MP2 (PySCF) run on molecular H2FSi-OSiH3 finished: Si-O bond energy = 6.275 eV, ΔE_r (reaction with F atom) = -0.759 eV
r²SCAN (VASP) run on O/V(110) at -4.8% strain finished: adsorption energy E_ads of O at 1/4 monolayer = -5.25 eV, adsorption energy E_ads of the O added between 1/4 and 1/2 ML = -4.23 eV, differential O chemisorption energy (1/2 → 1 ML) = -3.08 eV
PET-MAD (a learned potential) run on O/Sc(0001) at -2% strain finished: adsorption energy E_ads of O at 1/4 monolayer = -7.54 eV, adsorption energy E_ads of the O added between 1/4 and 1/2 ML = -7.17 eV, differential O chemisorption energy (1/2 → 1 ML) = -7.17 eV, ω_⊥ of adsorbed O at θ = 1/4 ML = 408 1/cm
PET-MAD (a learned potential) run on B migration along Ge–N–Si²⁺ (Ge substituting for Si²⁺ and N for O) at the Si(001)/SiO2 interface under +5.0% strain (model A, across site 14, Si–O–Si angle 142°) finished: reaction energy ΔE for the diffusion step = 0.555 eV, hopping barrier = 2.00 eV
HSE run on B hopping along Si²⁺-O-Si⁴⁺ at a Si(001)/SiO2 interface, model B (across 29: Si-O-Si 160°) finished: energy of formation relative to the atom in the silicon crystal = 3.49 eV, reaction energy ΔE for the diffusion step = -0.0149 eV, hopping barrier = 0 eV
HSE run on Si atom jump along Si(1+)–Ge–O (Ge replacing Si(1+), entry 16, d(Si–Si) = 2.30 Å, θ(Si–O–Si) = 135°) in Si(111)/SiO2 interface model A finished: energy of formation relative to the atom in the silicon crystal = 0.787 eV, reaction energy ΔE for the diffusion step = 0.399 eV, hopping barrier = 2.41 eV
a tunnelling model on r²SCAN (our DFT code, on VASP's structure) run on substitutional S on Si site 6 of plane 4, with 4 Si nearest neighbors, in wide sample 8 of an amorphous Ti0.50Si0.50 contact to Si finished: log₁₀ of contact resistivity ρ_c in Ω-cm² = -9.40
a tunnelling model on r²SCAN (VASP, relaxed) run on substitutional Ga on Si site 14 (6 Ti and 2 Si neighbors) in the film of the amorphous Ti0.33Si0.67/Si contact (sample 4) finished: log₁₀ of contact resistivity ρ_c in Ω-cm² = -9.03
PET-MAD (a learned potential) run on O/Ta(110) at -4% strain finished: adsorption energy E_ads of O at 1/4 monolayer = -6.11 eV, adsorption energy E_ads of the O added between 1/4 and 1/2 ML = -5.55 eV, differential O chemisorption energy (1/2 → 1 ML) = -4.64 eV, ω_⊥ of adsorbed O at θ = 1/4 ML = 536 1/cm
r²SCAN run on P in a void of the film (site 3, with 1 Ti and 6 Si as neighbours) at a contact of amorphous Ti0.50Si0.50 on Si, sample 22 finished: excess volume introduced by the dopant = 8.35 Å3, residual energy E_res after removing the dopant = 0.00066 eV, abs(ΔV) remaining after removal of the dopant = 0.11 Å3
PET-MAD (a learned potential) run on Σ5(310) grain boundary in Cu with a vacancy at the loose site and substitutional S at the tight site finished: segregation energy per defect = -0.672 eV, excess volume ΔV/A = 1.46 Å
LDA (SIESTA, on a learned potential's structure, single-ζ) run on a (10-11) grain boundary in Ru with C in hole 1 finished: area-specific resistance = 0.6212 fΩ m²